Calculated properties

We ran HSE06 with r²SCAN's spin-orbit shift on the 2D heterostructure ZrSeS/Mo0.75W0.25Se2 and found that its computed energy gap of Mo0.75W0.25Se2 is 1.78 eV and its computed energy gap of ZrSeS is 1.38 eV.
We ran HSE06 with r²SCAN's spin-orbit shift on SnS2 on WS2 and found that its computed energy gap of WS2 is 2.04 eV and its computed energy gap of SnS2 is 2.46 eV.